Simulation summary

## ZrCrSb in Pnma, orthorhombic
PET-OMat-S (machine-learned potential) results
formation energy: -0.3 eV per atom

## C10F4N4S4 in P2_1/c, monoclinic
PET-MAD-S 1.6+D3(BJ) (machine-learned potential) results
formation energy: -0.2 eV per atom

## MoPd8 in I4/mmm, tetragonal, (001) plane strained biaxially by +0.75%
GFN1-xTB (tight binding) results
energy relative to the unstrained cell: 0.740 meV/atom
mean in-plane stress, positive in tension: 0.847 GPa

## CsFeF6 in R-3
DFT-PBEsol results
bulk modulus: 13 GPa

## Nb4Co3Ni3Cu2 in Pm, monoclinic
DFT-PBEsol results
volume: 13 Å³ per atom

## CdTiTeO6 in P-31c, trigonal
DFT-r2SCAN results
hole mass (harmonic mean over directions): 1.686 m_e

## Cd4HgSe5 in I-4, tetragonal
MACE-MPA-0 (machine-learned potential) results
volume: 30 Å³ per atom

## Cd3Zn2Se3TeS in Cm, monoclinic
DFT-r2SCAN results
mean electron effective mass: 0.11 electron masses